DFT results

Compound	System	Functional	Remark	Segregation energy from its most stable site in bulk NiSi (negative if bound) [eV]
C interstitial at the (2 -3 5)/(-1 0 -1) asymmetric GB (104°) of NiSi (MnP structure)	MLIP stability rank 3/147 (rank 1 most stable), solute coverage 0.79 atoms/nm²	PBEsol	not checked against measurements; may depend on the cell's size	-1.58